amorphous indium gallium zinc oxide (In:Ga:Zn = 1:3:6 in atomic ratio) with interstitial hydrogen, 154-atom supercell, sample 7 by DD-PBE0 + transition-state theory with r2SCAN prefactors (remark: a learned potential made the glass; the activation energy is too high, to judge by measurements) => log10(D [cm²/s]) (q = +1, T = 100 °C) -16.8, log10(D [cm²/s]) (q = +1, T = 200 °C) -13.6, log10(D [cm²/s]) (q = +1, T = 300 °C) -11.4, log10(D [cm²/s]) (q = +1, T = 400 °C) -9.9